At the PBE level, a sheet of SnGeSb4Se8 shows a CBM depth below vacuum of 4.77 eV.

At the PBE level, CdHgZnS₃(0 1 0) (Cm, monoclinic) (slab thickness = 6.1 Å) shows a CBM depth below vacuum of 4.29 eV.

At the HSE06@PBE level, a neutral Se-on-Te antisite in a sheet of WSeTe (under +1.2% of biaxial strain in its plane, 36-atom cell) (remark: doubtful) shows a CBM depth below vacuum of 3.59 eV.

According to PBE+D3(BJ), Ga₂BAs₃(112̄0) (P3m1, trigonal) (slab thickness = 7.7 Å) has a CBM depth below vacuum of 4.21 eV.

At the LDA level, a two-dimensional structure of ordered SnS₀.₅Se₀.₅ (Amm2, orthorhombic) (N = 2 layers) (remark: doubtful) shows a CBM depth below vacuum of 3.82 eV.

According to HSE06@PBE, rhombohedral NaNbO₃(112̄0) (R3c, rhombohedral) (slab thickness = 11.0 Å) has a CBM depth below vacuum of 3.24 eV.

At the LDA level, a sheet of SnBiSbTe4 (R3m) (2 layers) (remark: doubtful) shows a CBM depth below vacuum of 4.61 eV.

According to PBEsol, the (11-20) surface of In3GaN4 (R3m) (5.2 Å film) has a CBM depth below vacuum of 4.60 eV.

At the r2SCAN level, GaP(1 1 0) (slab thickness = 7.7 Å) shows a CBM depth below vacuum of 4.15 eV. In experiments on the (110) surface of GaP (F-43m), the electron affinity is 3.45 eV (single crystal, (110) face, cleaved surface, approximate preliminary value, photoemission).

At the r2SCAN level, 2H-Ge(112̄0) (4.0 Å thick hydrogen-passivated film) shows a CBM depth below vacuum of 2.55 eV.

At the PBEsol level, t-Te(0001) (slab thickness = 6.0 Å) shows a CBM depth below vacuum of 4.91 eV. Experiment gives Te (P3121) an electron affinity of 4.44 eV (298 K).

At the PBE level, ordered In₀.₅Ga₀.₅As(112̄0) (P3m1, trigonal) (slab thickness = 8.4 Å) shows a CBM depth below vacuum of 3.99 eV.

At the LDA level, the (010) surface of Cd5Se2Te3 (Cm) (4.6 Å film) shows a CBM depth below vacuum of 3.80 eV.

According to LDA, a two-dimensional structure of SbAsO₄ has a CBM depth below vacuum of 3.24 eV.

According to PBE, the (100) surface of HfTiO4 (P-421m) (7.0 Å film) has a CBM depth below vacuum of 4.66 eV.

According to PBE, In₃AlGaN₂Sb₃(0 1 0) (Cm, monoclinic) (slab thickness = 6.0 Å) has a CBM depth below vacuum of 4.35 eV.

At the HSE06@PBE level, Cs₂SnI₆(1 1 1) (Fm3̄m, cubic) (slab thickness = 7.0 Å) shows a CBM depth below vacuum of 4.96 eV.

At the PBE level, GaAl₂P₃(1 0 0) (I4̄m2, tetragonal) (slab thickness = 3.9 Å) shows a CBM depth below vacuum of 3.74 eV.

At the r2SCAN+D3(BJ) level, a two-dimensional structure of InGaSeTe (R3m, rhombohedral) (1 monolayer) (remark: doubtful) shows a CBM depth below vacuum of 3.48 eV.

At the PBE level, ordered Ge₀.₅Si₀.₅O₂(1 0 0) (P4̄2₁m, tetragonal) (slab thickness = 8.6 Å) shows a CBM depth below vacuum of 5.38 eV.

According to HSE06, Y₂ScGaN₄(112̄0) (R3m, rhombohedral) (slab thickness = 8.2 Å) has a CBM depth below vacuum of 1.94 eV.

According to HSE06@PBE, a sheet of PbSnO2 (P21/m) (1 layer) has a CBM depth below vacuum of 1.93 eV.

At the HSE06@PBE level, beta-Si₃N₄(0001) (slab thickness = 4.4 Å) shows a CBM depth below vacuum of 4.06 eV. Measurements on Si3N4 (amorphous) find an electron affinity of 2 eV.

At the PBEsol level, Ga₂NP(112̄0) (P3m1, trigonal) (slab thickness = 5.3 Å) shows a CBM depth below vacuum of 4.40 eV.